[r2SCAN] amorphous In-Ga-Zn-O (In:Ga:Zn = 2:3:1), O atom (bonded to 1 In and 2 Ga; 2.71 Å from the defect) at an O vacancy holding one H (charge -1; as H on metal; the missing O was bonded to 1 In, 2 Ga and 1 Zn; nearest metals In at 1.6 Å, Ga at 2.0 Å, Ga at 2.1 Å, Zn at 2.7 Å and Ga at 3.5 Å) (remark: not checked against measurements; a learned potential made the glass; it may ionize in a larger cell; metals trap two of the electrons, and in HSE06 such forms are almost never as stable as charge +1; without the cell's charged background, about 0.2 eV higher per unit of positive charge; with the core hole its sign may differ): initial-state O 1s binding-energy shift (relative to its element's mean in the defect-free film) = -0.05 eV, initial-state O 1s binding-energy shift (relative to the same atom without the defect) = -0.28 eV
[r2SCAN] Ga-Zn-O in the amorphous phase (Ga:Zn at. ratio 1:1), O atom (bonded to 2 Ga; to 2 Ga and 1 Zn without the defect; 3.23 Å from the defect) at an O vacancy (charge +2; the missing O was bonded to 2 Ga and 1 Zn; nearest metals Zn at 2.0 Å, Ga at 2.2 Å, Ga at 2.9 Å, Zn at 3.3 Å and Ga at 3.5 Å) (remark: not checked against measurements; a learned potential made the glass; without the cell's charged background, about 0.2 eV higher per unit of positive charge; with the core hole its sign may differ): initial-state O 1s binding-energy shift (relative to its element's mean in the defect-free film) = -0.02 eV, initial-state O 1s binding-energy shift (relative to the same atom without the defect) = 0.50 eV
[r2SCAN] In-Ga-O in the amorphous phase (In:Ga at. ratio 1:5), O atom (bonded to 3 Ga; 2.43 Å from the defect) (the higher in shift of 2 such) at an O vacancy (charge +2; the missing O was bonded to 1 In and 2 Ga; nearest metals Ga at 2.2 Å, Ga at 2.4 Å, Ga at 2.8 Å, Ga at 2.8 Å and In at 2.9 Å) (remark: not checked against measurements; a learned potential made the glass; without the cell's charged background, about 0.2 eV higher per unit of positive charge; with the core hole its sign may differ): initial-state O 1s binding-energy shift (relative to its element's mean in the defect-free film) = 0.21 eV, initial-state O 1s binding-energy shift (relative to the same atom without the defect) = 0.62 eV
[r2SCAN] Ga-Zn-O in the amorphous phase (Ga:Zn at. ratio 2:1), O atom (bonded to 3 Ga; 2.75 Å from the defect) at interstitial H (charge -1; as H on metal; nearest metals Ga at 1.5 Å, Ga at 2.5 Å, Ga at 2.8 Å, Ga at 3.0 Å and Ga at 3.1 Å) (remark: not checked against measurements; a learned potential made the glass; usually not the lowest form at this charge; without the cell's charged background, about 0.2 eV higher per unit of positive charge; with the core hole its sign may differ): initial-state O 1s binding-energy shift (relative to its element's mean in the defect-free film) = -0.02 eV, initial-state O 1s binding-energy shift (relative to the same atom without the defect) = 0.03 eV
[r2SCAN] amorphous In-Ga-Zn oxide (In:Ga:Zn = 2:1:3), O atom (bonded to 1 Ga and 2 Zn; 3.47 Å from the defect) at interstitial H (charge -1; as H on metal; nearest metals In at 1.9 Å, In at 2.0 Å, In at 3.0 Å, Zn at 3.5 Å and Zn at 3.6 Å) (remark: not checked against measurements; a learned potential made the glass; usually not the lowest form at this charge; includes a lasting rearrangement of the glass; without the cell's charged background, about 0.2 eV higher per unit of positive charge; with the core hole its sign may differ): initial-state O 1s binding-energy shift (relative to its element's mean in the defect-free film) = 0.35 eV, initial-state O 1s binding-energy shift (relative to the same atom without the defect) = -0.03 eV
[r2SCAN] amorphous In-Ga oxide (In:Ga = 1:2), O atom (bonded to 3 Ga; to 1 In and 2 Ga without the defect; 2.36 Å from the defect) at an O vacancy (charge +2; the missing O was bonded to 1 In and 2 Ga; nearest metals Ga at 2.1 Å, Ga at 2.4 Å, Ga at 2.8 Å, In at 3.2 Å and Ga at 3.4 Å) (remark: not checked against measurements; a learned potential made the glass; includes a lasting rearrangement of the glass; without the cell's charged background, about 0.2 eV higher per unit of positive charge; with the core hole its sign may differ): initial-state O 1s binding-energy shift (relative to its element's mean in the defect-free film) = 0.35 eV, initial-state O 1s binding-energy shift (relative to the same atom without the defect) = 0.12 eV
[r2SCAN] low-density a-InGaZnO4 model with ρ = 5.53 g·cm⁻³, O atom (bonded to 1 In, 1 Ga and 1 Zn; 3.84 Å from the defect) at interstitial H (charge +1; as a hydroxyl; nearest metals Zn at 2.4 Å, Ga at 2.7 Å, Zn at 2.8 Å, Ga at 2.8 Å and Zn at 2.9 Å) (remark: not checked against measurements; a learned potential made the glass; without the cell's charged background, about 0.2 eV higher per unit of positive charge; with the core hole its sign may differ): initial-state O 1s binding-energy shift (relative to its element's mean in the defect-free film) = 0.19 eV, initial-state O 1s binding-energy shift (relative to the same atom without the defect) = 0.03 eV
[r2SCAN] In-Zn-O in the amorphous phase (In:Zn at. ratio 2:1), O atom (bonded to 3 In and 1 Zn; 3.59 Å from the defect) at interstitial H (charge +1; as a hydroxyl; nearest metals Zn at 2.4 Å, Zn at 2.5 Å, In at 2.6 Å, Zn at 2.6 Å and Zn at 3.0 Å) (remark: not checked against measurements; a learned potential made the glass; without the cell's charged background, about 0.2 eV higher per unit of positive charge; with the core hole its sign may differ): initial-state O 1s binding-energy shift (relative to its element's mean in the defect-free film) = 0.23 eV, initial-state O 1s binding-energy shift (relative to the same atom without the defect) = 0.05 eV
[r2SCAN] In-Zn-O in the amorphous phase (In:Zn at. ratio 1:1), O atom (bonded to 3 In and 1 Zn; 2.94 Å from the defect) at an O vacancy holding one H (charge +1; as H on metal; the missing O was bonded to 2 In and 2 Zn; nearest metals Zn at 1.9 Å, In at 2.1 Å, In at 2.2 Å, Zn at 2.3 Å and Zn at 3.0 Å) (remark: not checked against measurements; a learned potential made the glass; without the cell's charged background, about 0.2 eV higher per unit of positive charge; with the core hole its sign may differ): initial-state O 1s binding-energy shift (relative to its element's mean in the defect-free film) = 0.06 eV, initial-state O 1s binding-energy shift (relative to the same atom without the defect) = 0.09 eV
[r2SCAN] Ga-Zn-O in the amorphous phase (Ga:Zn at. ratio 5:1), O atom (bonded to 2 Ga and 1 Zn; 3.16 Å from the defect) at an O vacancy holding one H (charge +1; as H on metal; the missing O was bonded to 3 Ga; nearest metals Ga at 1.8 Å, Ga at 2.1 Å, Ga at 2.9 Å, Ga at 3.1 Å and Ga at 3.7 Å) (remark: not checked against measurements; a learned potential made the glass; includes a lasting rearrangement of the glass; without the cell's charged background, about 0.2 eV higher per unit of positive charge; with the core hole its sign may differ): initial-state O 1s binding-energy shift (relative to its element's mean in the defect-free film) = -0.28 eV, initial-state O 1s binding-energy shift (relative to the same atom without the defect) = -0.09 eV
[r2SCAN] Ga-Zn-O in the amorphous phase (Ga:Zn at. ratio 1:5), O atom (bonded to 3 Zn; to 4 Zn without the defect; 2.36 Å from the defect) at an O vacancy (charge +2; the missing O was bonded to 4 Zn; nearest metals Zn at 2.1 Å, Zn at 2.6 Å, Zn at 2.7 Å, Zn at 2.8 Å and Zn at 3.4 Å) (remark: not checked against measurements; a learned potential made the glass; without the cell's charged background, about 0.2 eV higher per unit of positive charge; with the core hole its sign may differ): initial-state O 1s binding-energy shift (relative to its element's mean in the defect-free film) = -0.10 eV, initial-state O 1s binding-energy shift (relative to the same atom without the defect) = -0.14 eV
[r2SCAN] amorphous In-Ga-Zn-O (In:Ga:Zn = 1:4:1), O atom (bonded to 3 Ga; 3.06 Å from the defect) at an O vacancy holding one H (charge -1; as H on metal; the missing O was bonded to 1 In and 3 Ga; nearest metals Ga at 1.8 Å, Ga at 2.0 Å, In at 2.5 Å, Ga at 2.5 Å and Ga at 3.1 Å) (remark: not checked against measurements; a learned potential made the glass; metals trap two of the electrons, and in HSE06 such forms are almost never as stable as charge +1; without the cell's charged background, about 0.2 eV higher per unit of positive charge; with the core hole its sign may differ): initial-state O 1s binding-energy shift (relative to its element's mean in the defect-free film) = -0.80 eV, initial-state O 1s binding-energy shift (relative to the same atom without the defect) = -0.43 eV